[RPBE//rev-vdW-DF2] the reaction Ta((CH3)3CN)(HN(CH3)2)(N(CH3)2)2N* → Ta((CH3)3CN)(N(CH3)2)2N* + HN(CH3)2* on N-terminated ε-TaN(10-11) (remark: this method puts whole depositions too far uphill): ΔE of reaction with adsorbates at infinite separation = -1.81 eV
[r2SCAN+rVV10] polar orthorhombic (Pca21) HfO2 with Y on 6.25% of the cation sites and Nb on 6.25% of the cation sites, (001) film at 0% biaxial strain, one quasi-random Hf28Y2Nb2O64 cell, uniform polarization reversal with oxygen crossing the cation planes, through Pbcm (remark: not checked against measurements): polarization reversal barrier = 158.5 meV per formula unit, energy of the switched state referenced to the as-built state, dopants staying on the same sites = 1.0 meV per formula unit, spontaneous polarisation along c, taken as half the switched charge = 67.9 μC/cm²
[r2SCAN+rVV10] polar o-phase (Pca21) HfO2 (111) film with 10 layers of metal ions and vacuum on both sides, without surface passivation, polar axis along [001] (remark: not checked against measurements): effective coordination number (ECoN) of cation layer 1 from the positive polar face = 5.6, effective coordination number (ECoN) of cation layer 2 from the positive polar face = 6.7, effective coordination number (ECoN) of cation layer 3 from the positive polar face = 6.6, effective coordination number (ECoN) of cation layer 4 from the positive polar face = 6.6, effective coordination number (ECoN) of cation layer 5 from the positive polar face = 6.6, effective coordination number (ECoN) of cation layer 6 from the positive polar face = 6.6
[r2SCAN+rVV10] trifluoroacetylacetone (enol) adsorbed on bare C54-TiSi2(001), molecular adsorption, coverage 0.64 nm⁻² (remark: the thin slab distorts; the surface is metastable, as it has a lower form): E_def,surf = 0.35 eV, molecular deformation energy on adsorption = 4.26 eV, interaction energy between the deformed adsorbate and the deformed surface = -7.65 eV, dispersion component of the adsorption energy from the nonlocal correlation functional = -0.57 eV
[harmonic transition-state theory on rev-vdW-DF2] NH3* dissociating to NH2* + H* on Ru(0001) at 3.1 Me-amd/nm², 1.59 nm² cell, Me-amd: N,N'-dimethylacetamidinate (remark: this method missed its lab check on clean surfaces' barriers): log10 of the forward rate constant in s⁻¹ at 200 °C = 2.7, log10 of the forward rate constant in s⁻¹ at 300 °C = 4.6, log10 of the forward rate constant in s⁻¹ at 400 °C = 5.9, log10 of the reverse rate constant in s⁻¹ at 300 °C, per site at unit coverages = -0.6, log10 γ (reaction probability per gas-phase collision with the surface, no blocking by the layer, 300 °C) = -7.8
[HSE06+rVV10 on r2SCAN+rVV10 geometries] Hf adatom on free-standing O-doped 1H-MoSe2 monolayer (one upper-face Se replaced by O) (remark: the same calculation in r2SCAN+rVV10 missed its lab check; the highest hop lies on one face, not in the crossing): transition-state energy relative to the isolated atom, for passage through the sheet = -2.57 eV, ETS for penetration vs. adatom on the pristine sheet = -0.36 eV
[rev-vdW-DF2] uncovered (110) face of molybdenum, band of the bend of SiH bonded to four Mo (the lower in wavenumber of 2 such; one mode per cell) at the reacting site after the step SiH2Cl* → SiH2* + Cl* (earlier: SiH2Cl2 dissociates at its bond to Cl), computational cell 1.1 nm² in area (remark: not checked against measurements; the product may have lower forms): IR band intensity per simulation cell (electric field along the surface normal) = 0.0 km/mol
[transition-state theory on HSE06-D3(BJ)//r2SCAN+rVV10 with a ωB97M-V cluster correction] 4H-SiC(0001), with one H on each top Si atom, reaction Si-H* + ZnEt2 → Si-ZnEt* + C2H6 (ligand exchange on a hydrogen-ended surface), simulation box cross-sectional area: 0.98 nm2 (remark: not checked against measurements; on the hexagonally stacked one of this polytype's two terraces): log10 surface reaction rate constant (s⁻¹, from the adsorbed state, 300 °C) = -4.4, log10 surface reaction rate constant (s⁻¹, from the adsorbed state, 400 °C) = -1.9
[r²SCAN] β-Ga2O3 (C2/m), Mg on Ga's site next to a vacancy of Ga, on the Ga site with 4 O neighbours at a mean 1.84 Å and the Ga site with 6 O neighbours at a mean 2.00 Å, net spin 2 μB at charge -2 and 1 μB at charge -3, in a metastable form at charge -3 (remark: the pair isn't bound at some charges; its two charges lie on unlike sites): generalized coordinate change ΔQ, charge states -2/-3 = 2.30 amu^½ Å, maximum atomic displacement between charge states -2 and -3 = 0.16 angstrom
[r²SCAN] amorphous InGaO_x (In/Ga = 3/1), In atom (bonded to 5 O; 2.74 Å from the defect) at an O vacancy holding one H (charge +1; as H on metal; the missing O was bonded to 3 In and 1 Ga; nearest metals In at 2.0 Å, In at 2.4 Å, Ga at 2.5 Å, In at 2.6 Å and In at 2.8 Å) (remark: not checked against measurements; a learned potential made the glass; includes a lasting rearrangement of the glass; without the cell's charged background, about 0.2 eV higher per unit of positive charge; with the core hole its sign may differ): In 1s binding energy shift in the initial-state approximation, relative to the In mean in the pristine film = 0.34 eV, initial-state indium 1s core-electron binding energy minus that of the same atom without the defect = 0.02 eV
[r2SCAN+rVV10] short-circuited Ag(110)/Hf0.5Zr0.5O2(001)/Ag(110) capacitor with a polar Pca2_1 film, 8 cation layers, ordered cation arrangement, fcc silver pseudomorphic to the film, single ferroelectric domain, abrupt junctions, P relative to centrosymmetric cubic fluorite (remark: not checked against measurements; the electrode is strained by up to 6.8%; an electrode reconstructed): zero-field Pz of the mid-film structure (cubic fluorite reference) = 49.8 μC/cm², electric flux density at the center of the film = 48.5 μC/cm², out-of-plane strain ε33 at the film's midplane (reference: bulk at the same in-plane lattice) = -0.1 %
[DD-PBE0 on HSE06 geometries] sapphire (Al2O3), (Mg(Al)–Mg(Al)) defect complex, q = -1, S = 1/2, approximately C1 symmetry: total aluminum spin population = -0.01 electrons, total magnesium spin population = 0.00 electrons, total oxygen spin population = 1.01 electrons
[LAK on r2SCAN geometries] amorphous InGaZnO4 of low density (5.53 g/cm³), O atom (bonded to 2 Ga and 1 Zn; 3.46 Å from the defect) at an O vacancy (charge +2; the missing O was bonded to 1 In, 1 Ga and 2 Zn; nearest metals Zn at 1.5 Å, Ga at 2.3 Å, In at 2.4 Å, Ga at 3.2 Å and Zn at 3.3 Å) (remark: such values missed their lab check; a learned potential made the glass): NQCC C_Q for ¹⁷O = 4.64 MHz
[r2SCAN+rVV10] bilayer of SnSSe (Se-Sn-S from the bottom) on SnSSe (S-Sn-Se from the bottom) sliding from AbC AcB to AbC BaC stacking, site letters run upward through the stack, cations lowercase and anions uppercase (remark: this method missed its lab check): shear domain wall width (Frenkel-Kontorova model) = 3.86 nm
[HSE06 ΔSCF on r2SCAN geometries] gallium phosphide (GaP), (O(P)–Mg(Ga)) defect complex, charge 0, atom: P with 3 Ga at 2.32 to 2.35 Å and 1 Mg at 2.52 Å, 2.5 Å from the defect (remark: such values missed their lab check, which had only other elements; one k-point can split like atoms by about 0.3 eV): P 2p core-level binding energy shift from the defect-free crystal = -0.55 eV
[r2SCAN+rVV10] Ge(100)-(2×1), with one H on each dimer atom, gain peak (mostly the rock of CH3 bonded to N; the 3rd highest in wavenumber of 3 such) in the infrared difference spectrum (after less before, reacting groups only, field normal to the surface, 20 cm-1 line width) of the step Ge-H* + Hf(NMe2)4 → Ge-Hf(NMe2)3* + HNMe2, 1.3 nm² cell (remark: not checked against measurements; the product may have lower forms): gain in integrated IR intensity per cell, taken as that of one line of matching height = 2.2 km/mol
[LAK on r2SCAN geometries] amorphous InZnO_x (In/Zn = 1/3), In atom (bonded to 5 O at 2.08 to 2.22 Å), no defects, quench #5 (remark: such values missed their lab check, which had only other elements; a learned potential made the glass): nuclear quadrupole interaction constant C_Q(¹¹⁵In) = -151 MHz
[r2SCAN+rVV10] Si(111):H with one H per top Si, etch step (*Si)SiI3 + I(g) → *Si• + SiI4(g) (I• breaking the last Si-Si back bond; once the site has reacted with 2 HI), periodic surface cell, 1.15 nm² in area (remark: without the halogen atom's spin-orbit coupling): zero-point energy contribution to the adsorption energy prior to reaction = 0.01 eV
[LC-ωPBE-D3(BJ)/SMD//B3LYP-D4] the aqueous cleavage of the Si-N bond of SiF3-N(SiH3)2 (a cluster model of silicon nitride) by water (helped by acetic acid), 3 further explicit waters, etchant at 1 mol/L, associative path (remark: this method missed its lab check; the change with temperature is unreliable; ωB97M-V's Si-N barriers are far below those from measured etch rates): log10 of the reaction rate per bond in 1/s from the Eyring equation at 80 °C with 1 M etchant = 5.4
[rev-vdW-DF2] elementary step Ni(CH2CHCH2)2* → Ni(CH2CHCH2)* + CH2CHCH2* over (Ni,Si)-terminated NiSi(010) indexed with b < a < c (remark: this method puts whole depositions too far uphill): ΔE of reaction with adsorbates at infinite separation = -1.11 eV
[HSE06] As dangling bond, backed by one As, one Ga and one In, where Se replaces the As, near the interface of Al2O3 on In0.5Ga0.5As(001) with As termination, distance from interface 1 0.9 Å, within In0.5Ga0.5As, upper (001) face ending in As and adjoining Al2O3 (remark: one site in one model; this method missed its lab check): 75As isotropic hyperfine interaction at the main spin-bearing atom, charge state -1 = -23.4 MHz
[PBE0-D3(BJ)//ωB97X-D3(BJ)] protolytic ligand substitution of GaF3(g) with CH3C(O)OH(g) that produces Ga(CH3C(O)O)F2(g) and releases HF(g): molar reaction enthalpy ΔrH at T = 298 K = -59.9 kJ/mol
[rev-vdW-DF2] isolated Sb adatom on graphene (remark: the same calculation in r2SCAN+rVV10 missed its lab check on barriers; a barrier under about 0.01 eV isn't resolved; the search for paths was incomplete): Ed (hopping, easiest direction) = 0.001 eV
[r2SCAN+rVV10] one F atom + pristine monolayer graphene (free-standing), at the TS for diffusion through the layer (remark: bonds of the sheet break open): out-of-plane distance from the sheet's midplane = 0.26 angstrom, net atomic charge of F from Bader analysis = -0.70 e, magnetic moment in the PAW sphere of F = 0.00 Bohr magnetons, distance from the guest F to the nearest C atom in the sheet = 1.38 angstrom, max. atomic displacement (sheet) = 1.32 angstrom, substrate deformation energy = 9.07 eV